| formula | symmetry | system | method | separation between the chlorine atom and each of its 4 nearest aluminum atoms [Å] | longitudinal force constant ΦL(Cl–Al) for the 4 Al atoms nearest to Cl [eV/Å²] |
|---|---|---|---|---|---|
| zincblende aluminum phosphide | F-43m, no. 216 | substitutional Cl impurity at the P site (ClP), net charge +2 e | DFT (r2SCAN) | 2.66 | -0.7 |